Computed values

Calculations on the reaction [C5H9O2]* + MoCl5 → Cl* + [C5H9O2]MoCl4* at a full inhibitor layer of pivalic acid (bound by tBuCOOH + OH* → C5H9O2* + H2O; 3.6 per nm²) on amorphous Al$_{2}$O$_{3}$ with 7.2×10¹⁴ OH/cm² (1.11 nm² supercell) with optB88-vdW//r2SCAN+rVV10 (remark: not checked against measurements; from a constrained structure, not a true saddle; one patch of a glass that a learned potential made; the slab has a lower form) yield a transition-state energy (relative to the separated reactants) of 3.07 eV and an activation barrier (from the adsorbed state) of 3.64 eV.
With transition-state theory on RPBE//r2SCAN+rVV10, we obtain for the etch step (*NH)(*O)2SiF + HF(g) + HF(g) → (*NH)(*O)SiF2 + *OH + HF(g) (HF breaking the Si-O back bond, with a second HF as the proton's relay; NH in place of one of the site's O neighbours) on α-cristobalite SiO2(101) with 4.9 single silanols per nm² (1.63 nm² cell) (remark: r2SCAN+rVV10 missed its lab check on barriers; a higher saddle may lie on the way) a log10 of the rate constant of crossing the barrier in s⁻¹ (from the adsorbed state, 25 °C) of -16.6, a log10 of the rate constant of crossing the barrier in s⁻¹ (from the adsorbed state, 250 °C) of -4.5 and a log10 of the rate constant of crossing the barrier in s⁻¹ (from the adsorbed state, 600 °C) of 1.8.
Calculations on TiO$_{2}$ with a rutile-type crystal structure ((101)-oriented film, in-plane lattice fixed to that of MoO$_{2}$, space group P1, axes as in undistorted rutile) with DFT (LDA) (remark: not checked against measurements) yield a lattice constant a of 4.595 Å, a lattice constant b of 4.814 Å, a lattice constant c of 2.891 Å, a volume per formula unit of 31.93 Å³ and a largest deviation of a cell angle from 90° of 2.8 degrees.
With r2SCAN on r2SCAN+rVV10 geometries, we obtain for the reaction Si-H + H2O → Si-OH + H2 of one molecule with one Si-H bond in hydrogenated a-SiCN containing 39 atom % H (Si$_{36}$N$_{22}$C$_{28}$H$_{54}$ supercell) (scission of one typical 1.5 Å bond, first shell of attacked Si: 1 H + 1 N + 2 C, of departing H: 1 Si) (remark: barely checked against measurements; the glass is a bond-switching model; probably about 0.2 eV too low, to judge by coupled cluster on molecules) a transition-state energy (relative to the free gas and the empty glass) of 1.64 eV and an activation barrier (from the molecule's lowest state beside the bond) of 1.96 eV.
Calculations on the reaction aniline → aniline* (which only swaps a proton with the surface) on amorphous HfO$_{2}$ with 6.7×10¹⁴ OH/cm² (in-plane cell area 1.19 nm², pressure of the gas 10 Pa) with transition-state theory on ωB97M-V//r2SCAN+rVV10 (remark: r2SCAN+rVV10 missed its lab check on sticking probabilities; one patch of a glass that a learned potential made; other bonds change too; the saddle may be that of another motion; the step only swaps a proton, and leaves the molecule whole; with estimated vibrations) yield a log10 of the reverse rate constant in s⁻¹ (250 °C) of 1.3.
Calculations on an isolated pair of neutral Ta and Ir atoms (lowest electronic state found, relative to the separate atoms) with scalar-relativistic LDA (remark: not checked against measurements) yield an interaction energy (0.45 Å apart) of 7402.2 eV, an interaction energy (0.5 Å apart) of 5202.2 eV, an interaction energy (0.6 Å apart) of 2621.3 eV, an interaction energy (0.7 Å apart) of 1418.6 eV, an interaction energy (0.8 Å apart) of 801.0 eV and an interaction energy (0.9 Å apart) of 463.3 eV.
Calculations on interstitial B at the coincidence interface of B20 CoSi(001) with Ti-terminated TiN(111) (one solute atom per 1.15 nm², matched at 6:15 surface cells, rotated by 0°, TiN strained by 1.5% and -2.4%) with DFT-PBEsol (remark: the same calculation in r2SCAN missed its lab check; an idealized interface, with no sites tried inside the TiN; the interface was relaxed in a higher electronic state; the conductor would break within itself first) yield a Rice-Wang change in the work of separation per solute atom (negative if embrittling) (solute on the TiN fracture surface) of 0.83 eV.
With rev-vdW-DF2//PBE0-D3(BJ), we obtain for the gas-phase reaction Al(N(CH3)2)(CH3)2 → AlH(CH3)2 + CH3NCH2 (remark: the same calculation in ωB97M-V missed its lab check) a reaction enthalpy at 298 K of 178.4 kJ/mol.
With PBE0-D3(BJ)//ωB97X-D3(BJ), we obtain for the Zr(SH)⁺ + SH + 2e⁻ channel in electron ionization of gas-phase Zr(SH)$_{2}$ (remark: not checked against measurements; a ground state's spin is unsure) a thermochemical threshold energy at 0 K of 10.48 eV.
Calculations on a freestanding (101)-oriented tetragonal ZrO$_{2}$ (P42/nmc) thin film with a thickness of 6 cation layers (Miller indices referred to a 3.6 × 3.6 × 5.2 Å cell, clean surfaces, 2 La substituting for Zr and 1 O vacancy per 45 Å² cell, dopants in the central layers) with r2SCAN+rVV10 (remark: not checked against measurements; the doped film is only metastable; the k-mesh can miss a band edge) yield an ionisation energy (face with the higher vacuum level) of 7.15 eV, an ionisation energy (face with the lower vacuum level) of 6.66 eV, an electron affinity (face with the higher vacuum level) of 3.41 eV, an electron affinity (face with the lower vacuum level) of 2.92 eV and a calculated band gap (counting any surface states) of 3.7 eV.
Calculations on corundum V$_{2}$O$_{3}$ with r2SCAN+rVV10//rev-vdW-DF2 (remark: open d shells are described poorly without a U; a lower electronic state may exist; only collinear orders in a small cell were searched) yield a net magnetic moment per formula unit of 0.00 μB and a largest atomic moment of 1.59 μB. Experiment gives it an ordered moment of 1.2 μB (for V).
With ωB97M-V/C-PCM//B3LYP-D4, we obtain for the aqueous-phase hydrolysis of the Si-O linkage by water in the SiF$_{3}$-OSi(OH)$_{2}$F cluster representing SiO$_{2}$ (+3 explicit H2O, pure H2O, associative) (remark: this method missed its lab check; in ωB97M-V/SMD it lies below a neighboring minimum, so is no barrier from that side) a Gibbs energy of the third transition state relative to the separated reactants (H transfer, 25 °C) of 29.0 kJ/mol.